First-principles data

Ca2AuIn in P4/mmm was studied in PET-MAD-S 1.6 (machine-learned potential), where its G_VRH equals 23.84 GPa, its Hill-averaged Young's modulus equals 60.56 GPa, its C11 equals 68.15 GPa, its C12 equals 24.99 GPa, its C13 equals 36.81 GPa and its C33 equals 61.87 GPa.
Within PET-MAD-S 1.6 (machine-learned potential), Be2Cd3SeS4 in Cm is found to have a G_VRH of 27.54 GPa, a Hill-averaged Young's modulus of 72.72 GPa, a VRH Poisson's ratio of 0.320, a polycrystalline longitudinal elastic wave velocity v_l of 4.824 km s⁻¹, a speed of sound (shear waves, polycrystal) of 2.481 km s⁻¹ and an elastic Debye temperature θ_D of 300.4 K.
Mo2PtRh in Pmm2 was studied in SevenNet-0 (machine-learned potential), where its G_VRH equals 56.79 GPa, its Hill-averaged Young's modulus equals 159.0 GPa, its VRH Poisson's ratio equals 0.400, its polycrystalline longitudinal elastic wave velocity v_l equals 5.043 km s⁻¹, its speed of sound (shear waves, polycrystal) equals 2.061 km s⁻¹ and its elastic Debye temperature θ_D equals 280.3 K.
Within MACE-MPA-0 (machine-learned potential), Au2AgSn in Pm (remark: doubtful) is found to have a G_VRH of 11.62 GPa, a Hill-averaged Young's modulus of 33.08 GPa, a VRH Poisson's ratio of 0.424, a polycrystalline longitudinal elastic wave velocity v_l of 2.657 km s⁻¹, a speed of sound (shear waves, polycrystal) of 0.966 km s⁻¹ and an elastic Debye temperature θ_D of 119.0 K.
FrScSe2 in P63/mmc was studied in PBEsol, where its G_VRH equals 25.13 GPa, its Hill-averaged Young's modulus equals 62.98 GPa, its C11 equals 70.68 GPa, its C12 equals 25.63 GPa and its C13 equals 25.01 GPa.
Within WC, LiMgHgAs in F-43m is found to have a G_VRH of 26.13 GPa, a Hill-averaged Young's modulus of 68.20 GPa, a C11 of 117.5 GPa, a C12 of 28.61 GPa, a C44 of 18.04 GPa and a VRH Poisson's ratio of 0.305.
La2O in P63mc was studied in HSE06, where its G_VRH equals 15.62 GPa, its Hill-averaged Young's modulus equals 42.64 GPa, its C11 equals 95.07 GPa, its C12 equals 41.06 GPa, its C13 equals 28.79 GPa and its C33 equals 86.99 GPa.
Within MACE-MPA-0+D3(BJ) (machine-learned potential), Sr2ScNbO6 in Fm-3m is found to have a G_VRH of 90.00 GPa, a Hill-averaged Young's modulus of 225.4 GPa, a C11 of 300.2 GPa, a C12 of 77.52 GPa, a C44 of 78.03 GPa and a VRH Poisson's ratio of 0.252.
Within SevenNet-0 (machine-learned potential), TiSi3C4 in P-4m2 is found to have a G_VRH of 82.79 GPa, a Hill-averaged Young's modulus of 218.4 GPa, a C11 of 358.8 GPa, a C12 of 84.68 GPa, a C13 of 165.6 GPa and a C33 of 264.4 GPa.
HfNi6Al in P4/mmm was studied in PET-OMat-S (machine-learned potential), where its G_VRH equals 90.24 GPa, its Hill-averaged Young's modulus equals 232.8 GPa, its C11 equals 270.4 GPa, its C12 equals 135.2 GPa, its C13 equals 149.9 GPa and its C33 equals 251.0 GPa.
IrSi2 in Pnnm was studied in MACE-MPA-0 (machine-learned potential), where its G_VRH equals 69.60 GPa, its Hill-averaged Young's modulus equals 183.8 GPa, its VRH Poisson's ratio equals 0.321, its polycrystalline longitudinal elastic wave velocity v_l equals 5.535 km s⁻¹, its speed of sound (shear waves, polycrystal) equals 2.845 km s⁻¹ and its elastic Debye temperature θ_D equals 376.5 K.
HInS2 in R3m was studied in MACE-MPA-0 (machine-learned potential), where its G_VRH equals 8.62 GPa, its Hill-averaged Young's modulus equals 23.75 GPa, its C11 equals 79.07 GPa, its C12 equals 51.05 GPa, its C13 equals 12.32 GPa and its C33 equals 31.74 GPa.
InAl4P3As2 in R3m was studied in PET-OMAD-S+D3(BJ) (machine-learned potential), where its G_VRH equals 36.10 GPa, its Hill-averaged Young's modulus equals 93.79 GPa, its C11 equals 134.2 GPa, its C12 equals 54.69 GPa, its C13 equals 44.35 GPa and its C33 equals 144.6 GPa.
Within PBEsol, PbZrO3 in Imma is found to have a G_VRH of 71.84 GPa, a Hill-averaged Young's modulus of 188.0 GPa, a VRH Poisson's ratio of 0.308, a polycrystalline longitudinal elastic wave velocity v_l of 5.609 km s⁻¹ and a speed of sound (shear waves, polycrystal) of 2.953 km s⁻¹.
Within PET-OMat-S (machine-learned potential), RuCoAl in Cmcm is found to have a G_VRH of 60.37 GPa, a Hill-averaged Young's modulus of 163.1 GPa, a VRH Poisson's ratio of 0.351, a polycrystalline longitudinal elastic wave velocity v_l of 5.747 km s⁻¹, a speed of sound (shear waves, polycrystal) of 2.756 km s⁻¹ and an elastic Debye temperature θ_D of 392.1 K.
Within PET-OMAD-S (machine-learned potential), Nb4Mo in I4/m is found to have a G_VRH of 41.05 GPa, a Hill-averaged Young's modulus of 113.8 GPa, a C11 of 226.0 GPa, a C12 of 148.2 GPa, a C13 of 124.7 GPa and a C33 of 253.3 GPa.